Simulation summary

With HSE06 hybrid DFT, we obtain for Al on Zr's site next to a vacancy of O in monoclinic ZrO2 (P21/c) (charge 0, spin 1/2, on the O site with 3 Zr at a mean 2.09 Å, about C1 symmetry, nucleus: Zr with 6 O at 2.04 to 2.29 Å, 3.45 Å from the atom with the most spin) a N↑ − N↓ in the atom's Voronoi cell of 0.254 electrons, an integrated s spin density inside the atomic PAW sphere of 0.021 electrons, a spin-up minus spin-down p occupation in the atom's PAW sphere of 0.005 electrons, a N_d↑ − N_d↓ in the atom's PAW sphere of 0.106 electrons and a f-electron spin density integrated over the atomic PAW sphere of 0.001 electrons. With r²SCAN on HSE06 geometries, we obtain for the (Ga_Si + S_Si) complex in diamond cubic elemental silicon (Fd-3m) (charge 0, spin 1/2, about C3v symmetry, nucleus: Si with 3 Si at 2.35 Å and 1 S at 2.39 Å, with the most spin, mean of 3 alike) (remark: probably depends on the cell's size) a N↑ − N↓ in the atom's Voronoi cell of 0.111 electrons. With r²SCAN on HSE06 geometries, we obtain for Zr on Hf's site in HfO2 (Pca21) (charge -1, spin 1/2, about C1 symmetry, nucleus: Zr with 7 O at 2.10 to 2.29 Å, part of the defect and with the most spin) (remark: the electron may be partly the host's own) a N↑ − N↓ in the atom's Voronoi cell of 0.429 electrons. Calculations on the (La_Zr + H_i) complex in hafnium zirconate (Pc) (polar orthorhombic phase, Hf and Zr in alternate (001) planes, charge +1, spin 1/2, about C1 symmetry, nucleus: Hf with 7 O at 2.01 to 2.28 Å, 4.01 Å from the atom with the most spin) with PBEsol on HSE06 geometries (remark: a lower, rearranged state exists) yield a N↑ − N↓ in the atom's Voronoi cell of 0.007 electrons.